DFT results

With HSE06@PBE, we obtain for a 2D sheet of ordered BaSn0.5Ge0.5S2 (remark: doubtful) an electron affinity of 2.10 eV. With vdW-DF2, we obtain for a 2D sheet of GaSe an electron affinity of 4.84 eV. With PBEsol+D3(BJ), we obtain for a 2D sheet of BiSbS3 (+1.5% in-plane biaxial strain) (remark: doubtful) an electron affinity of 5.37 eV. With HSE06, we obtain for a 2D sheet of GeSe an electron affinity of 3.15 eV. Calculations on a 2D sheet of ordered InSe0.5S0.5 with HSE06@PBE (remark: doubtful) yield an electron affinity of 4.05 eV. Calculations on a 2D sheet of SnSb2Te4 (+2% in-plane biaxial strain) with rSCAN yield an electron affinity of 4.48 eV. With rSCAN, we obtain for a 2D sheet of GaTe an electron affinity of 3.78 eV. With PBEsol+SOC, we obtain for a 2D sheet of ordered In0.5Ga0.5S (-3% in-plane biaxial strain) (remark: doubtful) an electron affinity of 4.28 eV. Calculations on a 2D sheet of ordered Cd0.5Mg0.5Cl2 (+3.2% in-plane biaxial strain) with HSE06 yield an electron affinity of 3.51 eV. Calculations on a sheet of SrBi2Te4 with vdW-DF-C09 yield an electron affinity of 4.36 eV. Calculations on a sheet of HfSnS4 with LDA yield an electron affinity of 6.50 eV. With PBE0@PBE, we obtain for a 2D sheet of GaS (+1.5% in-plane biaxial strain) an electron affinity of 3.42 eV. With LDA, we obtain for a sheet of CsF an electron affinity of 0.88 eV. Calculations on a 2D sheet of SnPtS4 with TPSS yield an electron affinity of 4.84 eV. With PBEsol, we obtain for a 2D sheet of CdTeMoO6 (-1.5% in-plane uniaxial strain perpendicular to the shortest lattice vector) an electron affinity of 4.85 eV. Calculations on a sheet of CrOCl (+1.6% biaxial strain in its plane) with RPBE+U yield an electron affinity of 5.33 eV.